Task: estimate the r2SCAN result for Ca3BaSr2N2Sb2 (Fmmm, no. 69).
Answer: bulk modulus 53 GPa

Q: What does r2SCAN+rVV10 give for a (110)-oriented nickel(II) molybdate surface (Cmcm, no. 63) (film thickness 14.1 Å) (remark: doubtful: the run may have ended in a false, metastable or unconverged electronic or spin state)?
A: The magnetic moment is 0.4 μB per atom.